Computed values

bare TiN(100), reaction C4H10N* → C4H8 + NH2* at a full inhibitor layer of butylamine (bound by BuNH2 → C4H10N* + ½ H2; 5.6 per nm²), 1.78 nm² cell by r2SCAN+rVV10 (remark: this method missed its lab check on layers' densities and losses) -> activation barrier 2.53 eV, reaction energy (to the adsorbed products) 0.84 eV, reaction energy (to the separated products) 1.27 eV, desorption energy of the gaseous product 0.44 eV
a-HfO2 slab with 6.7 surface OH per nm², reaction O-H* + Y(MeCp)3 → O-Y(MeCp)2* + MeCpH (Y(MeCp)3 = tris(methylcyclopentadienyl)yttrium), 1.19 nm² cell by rev-vdW-DF2//r2SCAN+rVV10 (remark: r2SCAN+rVV10 missed its lab check on barriers; a lower path may exist; crowded by its periodic images; one patch of a glass that a learned potential made) -> activation barrier (from the adsorbed state) 0.51 eV